First-principles data

| formula | space group | system | method | remark | result | experiment |
|---|---|---|---|---|---|---|
| low quartz (SiO2) | - | - | rSCAN | - | energy relative to the C2 structure -50.63 meV/atom | - |
| orthorhombic Ni4PtCo4Fe3 | Pmm2 | - | EAM (force field) | without LO-TO splitting | top optical phonon 305 cm⁻¹ | - |
| orthorhombic HfSi | Cmmm | - | DFT (LDA) | - | density of states within about 0.2 eV of the Fermi level 0.385 states/eV per atom | - |
| orthorhombic Nb2O5 | Pmmn | (010)-plane biaxial strain: +2.25%, cell clamped out of plane | DFT-PBE | - | calculated smallest direct gap 2.848 eV | unstrained Nb2O5 (orthorhombic, Pbam): band gap = 3.5 eV |
| orthorhombic Al4PAs3 | Pmm2 | - | DFT-PBEsol | without LO-TO splitting | top optical phonon 413 cm⁻¹ | - |
| ScAlN2 | P3m1 | +1.2% uniaxial strain along [11-20] | PET-OMAD-S+D3(BJ) (machine-learned potential) | - | energy relative to the unstrained cell 0.715 meV/atom; uniaxial stress, positive in tension 1.602 GPa | - |
| rhombohedral SnGeSb4S8 | R-3m | - | rVV10 | - | density 4.505 g/cm³; mean distance to the nearest neighbour 2.762 Å; lattice constant a 3.983 Å; lattice constant c 75.24 Å; mean distance from the S site to its first shell of neighbours 2.833 Å | - |
| tetragonal HgCd2SeTe2 | I-4m2 | - | PET-OMAD-S (machine-learned potential) | without LO-TO splitting | top optical phonon 164 cm⁻¹ | - |